DFT results

AgCuHgSnS4 (I-4, no. 82); DFT-r2SCAN; elastic constant (C11): 80.6 GPa; elastic constant (C12): 58.3 GPa; elastic constant (C13): 55.9 GPa; elastic constant (C33): 75.2 GPa; elastic constant (C44): 26.0 GPa; elastic constant (C66): 28.7 GPa
Ni3PdO6 (R3, no. 146); r2SCAN+U; elastic constant (C11): 342 GPa; elastic constant (C12): 149 GPa; elastic constant (C13): 145 GPa; elastic constant (C33): 288 GPa; elastic constant (C44): 101 GPa; elastic constant (C14): -2.0 GPa
ZrNbSn (I4/mmm); DFT-r2SCAN; elastic constant (C11): 156 GPa; elastic constant (C12): 135 GPa; elastic constant (C13): 89.5 GPa; elastic constant (C33): 238 GPa; elastic constant (C44): 50.0 GPa; elastic constant (C66): 125 GPa
C14H12MnNO3 (P-1); r2SCAN+rVV10; elastic constant (C11): 20.8 GPa; elastic constant (C12): 7.3 GPa; elastic constant (C13): 8.9 GPa; elastic constant (C22): 21.3 GPa; elastic constant (C23): 9.1 GPa; elastic constant (C33): 17.4 GPa